B2GP-PLYP-D3(BJ)//ωB97X-D3(BJ) gives gaseous Re(OH)4⁺ (singlet, cation of: tetrahydroxorhenium) a S–T gap E_triplet − E_singlet (without ZPVE) of 0.37 eV.